When monoclinic Tl5PaS5 (space group C2/m, monoclinic) is calculated with HSE06, the calculated Eg^dir is 2.12 eV, the calculated band gap in the presence of spin-orbit coupling is 1.73 eV and the calculated spin-orbit-corrected direct band-gap energy is 2.01 eV.
When tetragonal CsRb2GeF7 (space group P4/mbm, tetragonal) is calculated with HSE06, the calculated Eg^dir is 6.75 eV and the calculated band gap in the presence of spin-orbit coupling is 6.75 eV.
We ran HSE06 on MnAl2Po4 (space group I-42m) and found that its calculated Eg^dir is 1.13 eV.
We ran HSE06 on orthorhombic Ca5In2P6 (space group Pbam, orthorhombic) and found that its calculated Eg^dir is 1.18 eV and its calculated band gap in the presence of spin-orbit coupling is 1.18 eV.